First-principles data

## monoclinic HfO₂, Sn-for-Hf substitution next to Cu in an interstitial position, charge 0, spin 1/2, about C1 symmetry, nucleus: O with 1 Sn at 2.15 Å and 3 Hf at 2.15 to 2.23 Å, 2.15 Å from the atom with the most spin
PBEsol on HSE06 geometries results
remark: this charge is never the stable one
isotropic ¹⁷O hyperfine coupling a: -37.5 MHz
axial ¹⁷O hyperfine coupling b (A∥ = a + 2b): -7.24 MHz
quadrupole coupling eQVzz/h of ¹⁷O: -1.61 MHz
net spin on the atom (in its Voronoi cell): 0.055 electrons

## a-In–Ga–Zn–O with cation ratio In:Ga:Zn = 2:1:3, Ga atom (neighbours O at 1.82, 1.84, 1.86 and 1.89 Å; nearest metal Zn at 2.94 Å), melt-quench model no. 3, without defects
HSE06 ΔSCF on r2SCAN geometries results
remark: not checked against measurements; a learned potential made the glass
core-level Ga 2p binding-energy shift (relative to its element's mean in the defect-free film): 0.33 eV

## layered hexagonal Al₀.₆₇Sc₀.₃₃N co-doped with 4.17 cat% Ca and 4.17 cat% Ti, held flat, zero stress, one Al₂₈Sc₁₆Ti₂Ca₂N₄₈ special quasirandom structure (SQS)
r2SCAN+rVV10 results
effective coordination number of Al: 4.5
mean bond length of Al: 1.982 Å
effective coordination number of Sc: 4.8
mean bond length of Sc: 2.117 Å
effective coordination number of Ti: 4.8
mean bond length of Ti: 2.008 Å

## a-In–Ga–Zn–O with cation ratio In:Ga:Zn = 2:3:1, O atom (bonded to 1 In, 1 Ga and 1 Zn; 3.77 Å from the defect) at an O vacancy (charge +2; the missing O was bonded to 2 In, 1 Ga and 1 Zn; nearest metals In at 2.3 Å, Zn at 2.3 Å, In at 2.9 Å, Ga at 2.9 Å and Ga at 3.4 Å)
LAK on r2SCAN geometries results
remark: such values missed their lab check; a learned potential made the glass; the sign means little, as η is near 1
quadrupole coupling C_Q of ¹⁷O: 3.28 MHz

## reaction Mo(C6H6)2* + O* → Mo(cyclo[CCHCHCHCHCH])(C6H6)* + OH* on Mo(110) precovered with 9.1 O per nm², slab area 1.75 × 10⁻¹⁴ cm² per cell
rev-vdW-DF2 results
remark: this method missed its lab check on clean surfaces' barriers; the barrier may be far too high, as the path may not begin at the reactant's lowest pose
activation barrier from the separately adsorbed reactants: 1.56 eV

## α-Al₂O₃ (R3̄c, no. 167), N-for-O substitution next to a Si-for-Al substitution, charge -1, spin 1/2, about C1 symmetry, nucleus: Al with 5 O at 1.87 to 2.01 Å and 1 N at 1.92 Å, 3.25 Å from the atom with the most spin
DD-PBE0 on HSE06 geometries results
remark: this charge is never the stable one
quadrupole coupling eQVzz/h of ²⁷Al: -7.47 MHz
net spin on the atom (in its Voronoi cell): 0.005 electrons

## amorphous SiO₂ (4.1 F nm⁻²), ligand transfer F* + BBr3 → Br* + BFBr2, which hands Br to a top Si atom (originally bonded to 3 O and 1 F), periodic surface cell, 1.45 nm² in area
r2SCAN+rVV10 results
remark: one patch of a glass that a learned potential made; the surface is metastable, as it has a lower form
Bader charge of the reacting Si atom at the transition state: 3.29 e
Bader charge of the reacting F atom at the transition state: -0.89 e
Bader charge of the reacting B atom at the transition state: 1.77 e
Bader charge of the reacting Br atom at the transition state: -0.52 e

## adsorbed AlH(CH₃)₂ on CoAl(110) (mixed Al/Co termination, CO precoverage 6.6 nm⁻²), slab area 0.91 × 10⁻¹⁴ cm² per cell
RPBE//rev-vdW-DF2 results
remark: the same calculation in rev-vdW-DF2 missed its lab check on clean surfaces; an adsorbed state may be short-lived; it may split as it lands
change in adsorption energy from the clean surface (positive if weaker): 1.15 eV

## α-AlF₃ (R3̄c, no. 167), Mn in an interstitial position
r2SCAN with HSE06 band edges results
remark: a lower state may be missing; less sure for a partly filled d or f shell; an unsure finite-size correction; the carriers may be the host's own; a charge may not be stable; the host's gap may be too narrow; the guest may have taken a host atom's site
transition level above valence band (+4/+3): 0.56 eV
transition level below conduction band (+4/+3): 9.96 eV
transition level above valence band (+3/+2): 0.75 eV
transition level below conduction band (+3/+2): 9.76 eV

## a shorted capacitor of polar (Pca21) Hf0.5Zr0.5O2 (001) between RuAl(110) electrodes, 8 cation planes thick, ordered alloy, CsCl-type RuAl strained to fit the film, abrupt single-domain model, polarization counted from cubic fluorite, with 1/2 F added for each outermost cation at its top interface, polarized away from the top interface
HSE06 band edges on the r2SCAN+rVV10 line-up results
remark: this method missed its lab check
electron barrier (interface that the polarization points away from): 1.95 eV
electron barrier (interface that the polarization points toward): 2.14 eV
hole barrier (interface that the polarization points away from): 3.82 eV
hole barrier (interface that the polarization points toward): 3.63 eV

## hexagonal La₂O₃, Y-for-La substitution, charge -1, spin 1/2, about Cs symmetry, nucleus: La with 7 O at 2.35 to 2.83 Å, 3.83 Å from the atom with the most spin, mean of 2 alike
HSE06 results
remark: the defect's images may have set the spin's place
net spin on the atom (in its Voronoi cell): 0.071 electrons
net p spin on the atom (in its PAW sphere): 0.002 electrons
net d spin on the atom (in its PAW sphere): 0.030 electrons
net f spin on the atom (in its PAW sphere): 0.009 electrons

## protonolysis reaction Rh(OH)₂F₄(g) + H₂O(g) → Rh(OH)₃F₃(g) + HF(g)
transition-state theory with Eckart tunneling on CCSD(T)//ωB97X-D3(BJ) results
remark: the same calculation in ωB97M-V missed its lab check on rates; a large T1 diagnostic; its basis overbinds saddles with such heavy atoms, so the barrier is probably too low
log10 of the rate constant in cm³ molecule⁻¹ s⁻¹ (100 °C, high-pressure limit): -22.9
log10 of the rate constant in cm³ molecule⁻¹ s⁻¹ (200 °C, high-pressure limit): -20.9
log10 of the rate constant in cm³ molecule⁻¹ s⁻¹ (300 °C, high-pressure limit): -19.5
log10 of the rate constant in cm³ molecule⁻¹ s⁻¹ (400 °C, high-pressure limit): -18.5